Calculated properties

At the r2SCAN+rVV10 level, one Ar atom in a-SiCN:H with 21 at.% H (modeled as Si$_{46}$N$_{32}$C$_{26}$H$_{28}$) (at one cell's bottleneck, in a ring of 6 Si, 3 C and 3 N atoms, centred 1.29 Å from the nearest atom of the undisturbed glass, closest contact Ar to H 1.98 Å) (remark: the glass is a bond-switching model) shows a length of the hop over the barrier of 3.9 Å, a largest net move of an atom of the glass in the hop over the barrier of 2.6 Å, a barrier of that single hop from its shallower side (at coarser settings) of 1.93 eV and a barrier of that single hop from its deeper side (at coarser settings) of 2.78 eV.

According to r2SCAN+rVV10, a 5-layer stack of WSe2 in AbA BcB AbA BcB CaC stacking (sites lettered from the bottom, anions in capitals) (remark: not checked against measurements) has a conduction band minimum relative to the vacuum above (at 0.56 of the way from Γ to K) of -3.878 eV, a share of the conduction band minimum on layer 1 from the bottom of 10 %, a share of the conduction band minimum on layer 2 from the bottom of 24 %, a share of the conduction band minimum on layer 3 from the bottom of 39 %, a share of the conduction band minimum on layer 4 from the bottom of 21 % and a share of the conduction band minimum on layer 5 from the bottom of 5 %.

According to rev-vdW-DF2, N(CH$_3$)$_2$ on the silicon-terminated PtSi(011) surface, Miller index referred to axes b < a < c has a net Bader charge on the adsorbate of -0.68 e, a work function change on adsorption (one adsorbate per 1.58 nm²) of -0.39 eV and a highest harmonic wavenumber of the adsorbate of 3008 cm-1.

At the r2SCAN meta-GGA level, the (111) surface of CaF2 [Fm-3m] (fluorite-type structure, 15.7 Å slab, relaxed in the 1×1 cell, cut between atomic planes 1.57 Å apart, with F outermost on both sides, for the outermost F atom) shows an outward displacement from the bulk site of 0.00 Å, a lateral displacement from the bulk site of 0.00 Å, a Bader charge of -0.86 e and a shortest F-Ca distance of 2.358 Å.

At the HSE06 (partly with r2SCAN force constants) + T-matrix and Boltzmann transport level, nitrogen-site silicon (SiN) in c-BN (charge +2, 3 unpaired electrons, no free-carrier scattering, 1e20 defects/cm³) (remark: the same calculation in r2SCAN missed its lab check on dopants that give free carriers; the defect's scattering is probably a little low; leaves out scattering by the defect's spin or reorientation; from a small supercell, whose images affect the defect strongly) shows a mean phonon-defect scattering rate from the force-constant change alone (3 THz) of 0.11 ns⁻¹, a mean phonon-defect scattering rate from the force-constant change alone (4 THz) of 0.35 ns⁻¹, a mean phonon-defect scattering rate from the force-constant change alone (6 THz) of 1.9 ns⁻¹, a mean phonon-defect scattering rate from the force-constant change alone (8 THz) of 6.7 ns⁻¹, a mean phonon-defect scattering rate from the force-constant change alone (12 THz) of 160 ns⁻¹ and a mean phonon-defect scattering rate from the force-constant change alone (16 THz) of 160 ns⁻¹.

At the RPBE//r2SCAN+rVV10 level, tris(dimethylamino)(methyl)silane adsorbed on pristine Mo(110) (1.12 nm² cell) (remark: not checked against measurements) shows a molecular adsorption energy (negative if bound) of 1.27 eV.

At the HSE06 + transition-state theory with a kT/h prefactor level, a Si dangling bond with back-bonds to two Si and one O near the interface between SiO$_2$ and Si$_{0.75}$Ge$_{0.25}$(001) pseudomorphic to Si (0.7 Å into the Si0.75Ge0.25 from interface 2, total charge 0, reaction: Si• + H2 → Si-H + H) (remark: one path at one site in one model; the released atom ends up bonded, not free; this method missed its lab check) shows a log10 of the zero-point-corrected forward rate per second (at 125 °C) of 8.6, a log10 of the zero-point-corrected forward rate per second (at 400 °C) of 10.6, a log10 of the zero-point-corrected reverse rate per second (at 125 °C) of 8.6 and a log10 of the zero-point-corrected reverse rate per second (at 400 °C) of 10.6.

At the ωB97X-D3(BJ) level, gaseous TaCl5(thf)⁻ (doublet, anion of: pentachloro(tetrahydrofuran)tantalum) shows a shortest Ta-Cl distance (center to ligand) of 2.358 Å, a longest Ta-Cl distance (center to ligand) of 2.402 Å, a Ta-O distance of 2.215 Å, a smallest Cl-Ta-Cl angle of 88 degrees, a largest Cl-Ta-Cl angle of 172 degrees and a smallest Cl-Ta-O angle of 84 degrees.

According to transition-state theory on HSE06-D3(BJ)//r2SCAN+rVV10, butanal adsorbed on methyl-terminated amorphous SiO$_2$ with residual OH (2.8 Si-CH$_3$ and 1.4 OH per nm²), a model of SiOCH (1.45 nm² cell) (remark: not checked against measurements; one patch of a glass that a learned potential made; the slab may have a lower form) has a Arrhenius activation energy of molecular desorption (250 °C) of 0.79 eV, a log10 of the rate constant of molecular desorption in s⁻¹ (150 °C) of 8.0, a log10 of the rate constant of molecular desorption in s⁻¹ (250 °C) of 9.8, a log10 of the rate constant of molecular desorption in s⁻¹ (350 °C) of 11.0 and a log10 of the rate constant of molecular desorption in s⁻¹ (450 °C) of 11.8.

At the r2SCAN ΔSCF on r2SCAN+rVV10 geometries level, a surface Ru atom (bonded to 6 Al and 4 Ru, and to Cl of the adsorbate; 0.1 Å above the adsorbate-free surface's top heavy atom; one of 2 alike) beside reacted SiH2Cl2 (split into ClSi (on Ru), 2 × H (on Ru) and Cl (on Al and Ru)) on bare, unpassivated (110) RuAl (coverage 1.00 per nm²) (remark: its lab check passed, but had no case like this; its calibration, in a metal, may not carry over; other products may be lower) shows a core-level Ru 3d5/2 binding energy (from the Fermi level, calibrated to one measured line) of 278.67 eV.

At the ωB97M-V/SMD//B3LYP-D4 with no outer waters level, the aqueous conversion of [Mg(NH2OH)(H2O)5]²⁺ (octahedral, singlet, ligand bound by 1 O on N, protonated at amine N) to [Mg(NH2OH)(H2O)5]²⁺ (octahedral, singlet, ligand bound by 1 amine N, protonated at O on N) (ligand, in any protonation state: hydroxylamine) (remark: not checked against measurements) shows a standard Gibbs energy change at 25 °C of -3.1 kJ/mol.

At the DFT (PBEsol) level, wurtzite AlN with In on 25% of the cation sites, with the dopants filling adjacent basal planes in turn (stress-free, Al36In12N48 cell) shows a longitudinal sound speed along c at open circuit of 8.99 km/s.

At the PBE0-D3(BJ)//ωB97X-D3(BJ) level, gaseous InH3(py) (name: trihydrido(pyridine)indium) (remark: not checked against measurements) shows a vertical ionization energy of 9.02 eV, an adiabatic ionization energy (the cation is in loosely held pieces) of 7.21 eV, a vertical electron affinity of 0.23 eV, an adiabatic electron affinity of 0.65 eV and an anion vertical detachment energy of 0.92 eV.

At the RPBE level, TaN [Fm-3m] (in tension along [111], other stresses relaxed) (remark: in r2SCAN the structure is unstable, or nearly so, even before it's strained) shows a true tensile stress (at 45% tensile strain) of 89.8 GPa, a true tensile stress (at 47.5% tensile strain) of 91.1 GPa, a true tensile stress (at 50% tensile strain) of 91.7 GPa, a true tensile stress (at 52.5% tensile strain) of 91.4 GPa, a true tensile stress (at 55% tensile strain) of 90.7 GPa and a true tensile stress (at 57.5% tensile strain) of 89.4 GPa.

At the r2SCAN+rVV10 level, wurtzite-type AlN with gadolinium substituted on 16.7% of the cation sites ((0001) film at +3% biaxial strain, one quasi-random Al40Gd8N48 cell, uniform polarization reversal through the layered hexagonal structure) (remark: 4f levels left out) shows a volume per cation site (at the transition state) of 21.80 Å³, a c/a ratio (at the transition state) of 1.370 and a calculated band gap (at the transition state) of 2.2 eV.

According to r2SCAN meta-GGA, ZrO$_2$:(Nb,N) in the polar Pca2₁ phase, 3.12% cation-site Nb and 1.56% anion-site N (stress-free, one quasi-random Zr31NbO63N cell) (remark: not checked against measurements) has a mean optical permittivity of 5.14.

At the PBEsol + Landauer transport level, the Σ55 (756)[11-2] symmetric tilt grain boundary in fcc Cu (remark: the same calculation in r2SCAN missed its lab check) shows a specific resistance of 0.172 fΩ m², a mean electron reflection probability of 16.1 % and a Landauer conductance per area of 0.9358 ×10¹⁵ S/m².

According to B3LYP-D4/C-PCM, the fourth transition state in the aqueous cleavage of the Si-N bond of Si(NH2)2-NH in the ring Si(NH2)2NH(SiH2NH)2 (a cluster model of silicon nitride) by water (helped by H3PO4) (3 further explicit waters, etchant at 1 mol/L, associative path; at this point: H transfer) has a Si-N distance (bond to the leaving group) of 1.969 Å and a magnitude of the imaginary frequency of 949 cm-1.

At the ωB97M-V/SMD//B3LYP-D4 level, the second transition state for hydrolysis of the Si–Ge bond in the SiGe cluster model SiH(GeH$_3$)(OH)-GeH$_3$ in water (3 further explicit waters, in pure water, direct path with no adduct; at this point: H transfer) shows an intrinsic atomic orbital charge on the central Si of 1.24 e and an intrinsic atomic orbital charge on the leaving Ge of -0.18 e.

According to PBE0-D3(BJ)//ωB97X-D3(BJ), Cl⁺ fragment ion production via e⁻ + TiCl$_3$Br → TiCl$_2$Br + Cl⁺ + 2e⁻ in the gas phase (remark: not checked against measurements) has a thermochemical threshold energy at 0 K of 16.77 eV.

At the PBEsol on HSE06 geometries level, hafnium-site copper (CuHf) in monoclinic HfO$_2$ (charge +1, spin 1, about C1 symmetry, nucleus: Hf with 7 O at 2.03 to 2.32 Å, 2.32 Å from the atom with the most spin) (remark: hardly checked against measurements for such a metal; a lower, rearranged state exists; the ground state is unsure; the isotropic part lacks core polarization) shows an isotropic ¹⁷⁷Hf hyperfine coupling a of -11.7 MHz and an axial ¹⁷⁷Hf hyperfine coupling b (A∥ = a + 2b) of 0.29 MHz.

At the optB88-vdW//rev-vdW-DF2 level, the reaction cyclo[CH(SiH$_2$)CHCHCHCH]* → (Cp)* + SiH$_2$* on Si-terminated NbSi$_2$(10$\bar{1}$2) (remark: the same calculation in rev-vdW-DF2 missed its lab check) shows an activation barrier from the adsorbed reactant of 0.91 eV.

According to ωB97M-V/SMD//B3LYP-D4, Ge–H bond rupture by H2O attack on the Ge model cluster GeH(GeH$_3$)F–H in liquid water (3 further explicit waters, in pure water, associative path) (remark: this method missed its lab check; ωB97M-V's barriers for Ge and SiGe are far above those from measured etch rates) has a gas-phase electronic part of the Gibbs energy barrier at 25 °C of 140.9 kJ/mol, a continuum solvation part of the Gibbs energy barrier at 25 °C of -39.8 kJ/mol, a zero-point part of the Gibbs energy barrier at 25 °C of -5.8 kJ/mol, a thermal enthalpy part of the Gibbs energy barrier at 25 °C of -2.4 kJ/mol and an entropic (-TΔS) part of the Gibbs energy barrier at 25 °C of 49.3 kJ/mol.

According to ωB97X-D3(BJ), gaseous CuCl(C2H4)⁻ (doublet, anion of: chloro(ethylene)copper) has a Cu-Cl distance of 2.177 Å, a shortest Cu-C distance (center to ligand) of 1.972 Å, a longest Cu-C distance (center to ligand) of 2.523 Å and a C2H4-Cu-Cl angle of 157 degrees.

According to PBE0-D3(BJ), the gas-phase reaction Sn(OEt)4 + H2S → Sn(OEt)3(SH) + EtOH has a magnitude of the transition state's imaginary frequency of 667 cm-1, a S-H distance in the transition state (breaking bond) of 1.519 Å, a Sn-O distance in the transition state (breaking bond) of 2.045 Å, a O-H distance in the transition state (forming bond) of 1.356 Å and a Sn-S distance in the transition state (forming bond) of 2.736 Å.

According to r2SCAN meta-GGA, interstitial O in amorphous InGaZnO4 of low density (4.75 g/cm³) (charge -2, as an oxide ion, with O bonded to Ga at 1.90 Å, Zn at 1.94 Å, Zn at 2.11 Å) (remark: a learned potential made the glass) has a highest harmonic wavenumber of the defect's atoms, with the host held of 570 cm-1 and a Bader charge of that O of -1.30 e.

According to r2SCAN meta-GGA, Zr_Pt at the (111) intrinsic stacking fault in Pt [Fm$\bar{3}$m] has a Bader charge of Zr (on the site nearest the fault plane) of 1.95 e, a distance from Zr to its nearest atom (on the site nearest the fault plane) of 2.788 Å, a Bader charge of Zr (far from the fault) of 1.95 e, a distance from Zr to its nearest atom (far from the fault) of 2.781 Å and a relaxation volume (far from the fault) of 4.2 Å³.

At the r2SCAN+rVV10 level, Pca2₁ HfO$_2$ with 18.8% Sn on the cation sites (stress-free, one quasi-random Hf26Sn6O64 cell, uniform polarization reversal with the polar and spacer layers swapping roles) shows a mean travel of the anions relative to the cations of 0.508 Å and an effective charge of an anion over its travel of -1.90 e.

According to HSE06 ΔSCF on r2SCAN+rVV10 geometries, a C atom (bonded to 2 H, C and Te; one of 2 alike) of gaseous diethyltellurium (TeEt2) (isolated molecule) (remark: its lab check passed, but lacked some of these elements) has a core-level C 1s binding energy (from the vacuum level, calibrated to one measured line) of 290.53 eV and a core-level C 1s binding-energy shift (relative to C bonded to 4 H in gaseous CH4) of -0.31 eV.

At the ωB97M-V/SMD//B3LYP-D4 level, Si–N bond scission by aqueous HF/HCl in the SiN_x model cluster Si(OH)$_3$-NHSiH$_3$ (3 further explicit waters, etchant at 1 mol/L, its parts already together, associative path) (remark: this method missed its lab check; ωB97M-V's Si-N barriers are far below those from measured etch rates) shows a Gibbs energy barrier at 25 °C (largest rise from the reactants or any minimum reached first) of 21.1 kJ/mol and a log10 of the Eyring rate per bond in s⁻¹ (25 °C, 1 mol/L of preassociated etchant) of 9.1.

According to HSE06 hybrid DFT, Mo on Pb's site in Pb2ZrTiO6 [R3m] (on the 3a site with 9 O neighbours at a mean 2.77 Å) has a distance from the Mo atom to its nearest neighbour, O (charge +4) of 1.66 Å, a displacement of the Mo atom from the lattice site (charge +4) of 1.06 Å, a distance from the Mo atom to its nearest neighbour, O (charge +3) of 1.65 Å, a displacement of the Mo atom from the lattice site (charge +3) of 0.97 Å, a distance from the Mo atom to its nearest neighbour, O (charge +1) of 1.97 Å and a displacement of the Mo atom from the lattice site (charge +1) of 0.74 Å.

At the r2SCAN-D4//ωB97X-D3(BJ) level, the gas-phase dissociative electron attachment e⁻ + MoCl3(OMe) → MoCl2(OMe)⁻ + Cl (remark: not checked against measurements) shows a thermochemical threshold energy at 0 K of 2.01 eV.